Calculated properties

β-Sn<sub>3</sub>N<sub>4</sub> by DFT-PBEsol -> E<sub>form</sub> 0.19 eV atom⁻¹
rhombohedral SnZn<sub>2</sub>GeO<sub>6</sub> in R3 by SevenNet-l3i5 (machine-learned potential) -> E<sub>form</sub> -1.52 eV atom⁻¹
tetragonal WCuSrBaO<sub>6</sub> in I-4 by vdW-DF-cx (remark: doubtful: it relaxed to a cell whose proportions differ from the given one's by over 8%) -> E<sub>form</sub> -2.60 eV atom⁻¹
tetragonal NiRu in P4/mmm by DFT-PBE -> E<sub>form</sub> 0.16 eV atom⁻¹
monoclinic GaCsTe<sub>2</sub> in C2/c by DFT-PBE -> E<sub>form</sub> -0.75 eV atom⁻¹
RbKSn2O3 in R-3m by SevenNet-0 (machine-learned potential) -> E<sub>form</sub> -1.47 eV atom⁻¹
tetragonal Ag<sub>3</sub>Ga<sub>3</sub>Ta<sub>2</sub> in P-4m2 by DFT-PBE -> E<sub>form</sub> 0.26 eV atom⁻¹
InAlPAs in R3m by DFT-r2SCAN (remark: doubtful: it includes the strain energy of another functional's geometry) -> E<sub>form</sub> -0.49 eV atom⁻¹
InAlPSb in P3m1 by DFT-PBE -> E<sub>form</sub> -0.15 eV atom⁻¹
Au2Cu5 in C2/m by DFT-PBE (remark: doubtful: it includes the strain energy of another functional's geometry) -> E<sub>form</sub> 0.04 eV atom⁻¹
tetragonal Ni<sub>6</sub>Ca<sub>2</sub>P<sub>5</sub> in I4/mmm by PW91 (remark: doubtful: it includes the strain energy of another functional's geometry) -> E<sub>form</sub> -0.78 eV atom⁻¹
cubic In<sub>4</sub>HgMgS<sub>8</sub> in F-43m by DFT-r2SCAN -> E<sub>form</sub> -0.87 eV atom⁻¹
rhombohedral ZrHf<sub>2</sub>La<sub>4</sub>O<sub>12</sub> in R-3 by DFT-PBEsol -> E<sub>form</sub> -3.59 eV atom⁻¹
TiNbO4 in Cm by DFT (LDA) -> E<sub>form</sub> -3.13 eV atom⁻¹
orthorhombic TaScGe<sub>4</sub> in F222 by DFT (LDA) (remark: doubtful: it includes the strain energy of another functional's geometry) -> E<sub>form</sub> -0.42 eV atom⁻¹
orthorhombic AlCrO<sub>2</sub>Cl<sub>2</sub> in Pmm2 by PBE+D3(BJ) -> E<sub>form</sub> -2.01 eV atom⁻¹
orthorhombic CrTi<sub>2</sub>Zr<sub>2</sub>N<sub>5</sub> in Immm by DFT-PBEsol -> E<sub>form</sub> -1.61 eV atom⁻¹
monoclinic Ge<sub>2</sub>Si in C2/m by DFT-r2SCAN -> E<sub>form</sub> 0.01 eV atom⁻¹
rhombohedral Ga<sub>2</sub>In<sub>2</sub>As<sub>3</sub>Sb in R3m by PET-MAD-S 1.6 (machine-learned potential) -> E<sub>form</sub> -0.34 eV atom⁻¹
tetragonal Ga<sub>3</sub>N<sub>2</sub>As in I-4m2 by PBE+D3 (remark: doubtful: it includes the strain energy of another functional's geometry) -> E<sub>form</sub> -0.22 eV atom⁻¹
SbAlSe3 in P3m1 by DFT-PBEsol (remark: doubtful: it includes the strain energy of another functional's geometry) -> E<sub>form</sub> -0.47 eV atom⁻¹
WC-type NbN by PET-OMAD-S (machine-learned potential) -> E<sub>form</sub> -1.35 eV atom⁻¹; vs observed: NbN (phase not stated): formation enthalpy = -246.7 kJ/mol, or -1.278 eV/atom (298 K)
monoclinic Ni<sub>2</sub>CoCl<sub>5</sub>Br in Cm by vdW-DF2 -> E<sub>form</sub> -0.91 eV atom⁻¹
orthorhombic SnTiSe<sub>4</sub> in Pmn2<sub>1</sub> by optB88-vdW -> E<sub>form</sub> -0.74 eV atom⁻¹
trigonal Al<sub>6</sub>As<sub>5</sub>P in P31m by RPBE -> E<sub>form</sub> -0.53 eV atom⁻¹
orthorhombic Al<sub>3</sub>NPAs in Imm2 by LAK (remark: doubtful: it includes the strain energy of another functional's geometry) -> E<sub>form</sub> -0.66 eV atom⁻¹
hexagonal Mo<sub>3</sub>WSe<sub>4</sub>Te<sub>4</sub> in P-6m2 by r2SCAN+rVV10 (remark: doubtful: it includes the strain energy of another functional's geometry) -> E<sub>form</sub> -0.44 eV atom⁻¹
TaNbMo2Se8, sheet by DFT-r2SCAN -> E<sub>form</sub> -0.82 eV atom⁻¹
ordered In<sub>0.25</sub>Ga<sub>0.75</sub>Se, two-dimensional (2D) nanosheet by PBE+D3(BJ) (remark: doubtful: it includes the strain energy of another functional's geometry) -> E<sub>form</sub> -0.47 eV atom⁻¹
orthorhombic ordered In<sub>0.4</sub>Al<sub>0.6</sub>P in Imm2 by PET-OMat-S (machine-learned potential) -> E<sub>form</sub> -0.47 eV atom⁻¹
rhombohedral Zr<sub>3</sub>C<sub>2</sub> in R3m by PET-OMat-S (machine-learned potential) -> E<sub>form</sub> -0.76 eV atom⁻¹
3R-WS<sub>2</sub> in R3m by PBE+D3(BJ) -> E<sub>form</sub> -0.96 eV atom⁻¹; vs observed: WS2 (C7, P63/mmc): formation enthalpy = -259.4 kJ/mol, or -0.8962 eV/atom (298.15 K)